Calculated properties

When a surface Ir atom (bonded to 9 Ir, and to N of the adsorbate; 1.1 Å below the adsorbate-free surface's top heavy atom) beside reacted Co(CO)3(NO) (split into C2CoNO3 (on Ir) and CO (on Ir and O)) on Ir(111), with a quarter layer of O in fcc hollows (2×2) (coverage 0.98 per nm²) is calculated with RPBE ΔSCF on r2SCAN+rVV10 geometries (remark: its lab check passed, but had no case like this; other products may be lower), the BE(Ir 4f7/2) relative to the Fermi edge with single-line experimental calibration is 60.70 eV and the Ir 4f7/2 BE shift from the substrate signal is -0.11 eV.

We ran DFT (PBEsol) on Se-for-anion substituted Pca21 HfO₂, 6.25% of the anion sites (no applied stress, Hf₃₂O₆₀Se₄ model cell, single-domain crystal, axis convention: 1 the longest axis, 3 parallel to P on the fluorite-referenced branch) (remark: not checked against measurements) and found that its elastic modulus C11 is 328 GPa, its elastic modulus C22 is 295 GPa, its elastic modulus C33 is 308 GPa, its elastic modulus C23 is 130 GPa, its elastic modulus C13 is 109 GPa and its elastic modulus C12 is 183 GPa.

We ran RPBE//rev-vdW-DF2 on breakdown of CH₃OH already adsorbed on rhodium (100) into CH₃* and OH* (remark: not checked against measurements) and found that its ΔE_rxn (species adsorbed separately) is -0.29 eV.

We ran DFT (PBEsol) on Mo substituting for Ni at the coincidence interface of NiAl(110) with bcc Ta(110) (one solute atom per 0.70 nm², matched at 2:3 surface cells, rotated by 0°, Ta strained by 0.1% and 0.1%) (remark: the same calculation in r2SCAN missed its lab check; an idealized interface, with no sites tried inside the Ta; the conductor would break within itself first) and found that its Rice-Wang change in work of separation per solute atom, solute on the Ta fracture surface (negative if embrittling) is 1.37 eV.

When an ordered monolayer of the carboxylic acid C7HF5O2 (R-COOH → RCOO* + H*, R = pentafluorophenyl, H* on a surface anion) on pristine GaN(10-10) (Γ = 2.43 molecules nm⁻², 2/cell) is calculated with rev-vdW-DF2 (remark: this kind of calculation missed its lab check; such changes were mostly too negative), the work function change upon coating (vacuum level shift, no band bending) is -0.48 eV.

When tungsten substituted for nickel at the coincidence interface of NiAl(110) and oxygen-terminated alpha-quartz SiO₂(0001) (Γ = 1/1.74 atoms/nm², 15:8 interface supercell, twisted by 30°, SiO₂ lattice strained 2.9% and 0.8%) is calculated with RPBE (remark: not checked against measurements; an idealized interface, with no sites tried inside the SiO2; the partner has distorted), the segregation energy at the most stable site, relative to a substitutional site in bulk NiAl (negative = favorable segregation) is -1.10 eV.

We ran rev-vdW-DF2 on SiH3SiHSiH3 adsorbed on Si-terminated PtSi(011) (axes b < a < c) precovered with 3.8 CH2CHCH2 per nm² (1.58 nm² cell) and found that its net adsorbate charge (Bader partitioning of the electron density) is 0.01 e, its Δφ on adsorption is 0.18 eV and its wavenumber of the stiffest harmonic adsorbate mode is 2185 cm-1.

We ran r2SCAN+rVV10 on the band of the Si-H stretch of SiH2 bonded to two Si (4 modes per cell) at the reacting site before the step H* + H* → H2(g) (with both atoms from the first of two neighbouring top atoms that aren't dimerised (SiH-H and SiH-H); each site atom also has an outer H) on Si(001)-(2×1):H surface (2.4 nm² surface cell) (remark: not checked against measurements) and found that its integrated IR absorption intensity per cell, polarised along the surface normal is 26 km/mol.

We ran rev-vdW-DF2 on r2SCAN+rVV10 geometries on one chlorine atom on suspended defect-free monolayer 1H-MoS₂ (atom at the site where it lands) and found that its net spin moment is 1 μ_B.

When the recoil ejection of O from the surface of initially bare cubic TaN(100), then modified (N replaced by O: 10.4 per nm²) (outermost O atom with 2 O-Ta bonds to the surface, recoil along the outward surface normal, 0.77 nm² cell, 0 K) is calculated with RPBE on r2SCAN geometries (remark: not checked against measurements), the energy required to fully detach neutral O without re-optimisation of any atomic positions is 8.18 eV.

We ran BEEF-vdW + harmonic transition-state theory on rescaled rev-vdW-DF2 geometries and vibrations on O migration toward the Si/Ti-terminated (0001) face of Ti₅Si₃ from just beneath it (O coverage 10.4 nm⁻² (5 per cell), least strongly bound atom, lowest-energy site at depth 2.15–4.3 Å → lowest-energy subsurface site at depth ≤ 2.15 Å, others stay on the surface) (remark: not checked against measurements) and found that its lg(k/s⁻¹) at 200 °C is -15.5, its lg(k/s⁻¹) at 300 °C is -10.6 and its lg(k/s⁻¹) at 400 °C is -7.1.

We ran HSE06 (partly with r2SCAN force constants) + T-matrix and Boltzmann transport on W replacing Al in AlN (aluminum nitride) (defect charge +2, spin moment 1 μB, scattering by free carriers excluded, direction-averaged) (remark: the same calculation in r2SCAN missed its lab check on dopants that give free carriers; the defect's scattering is probably a little low; leaves out scattering by the defect's spin or reorientation; from a small supercell, whose images affect the defect strongly; the force constants are rough) and found that its critical defect concentration for a 10% drop in κL at 300 K is 1.2e+18 cm^-3 and its critical defect concentration for a 50% drop in κL at 300 K is 2.6e+19 cm^-3.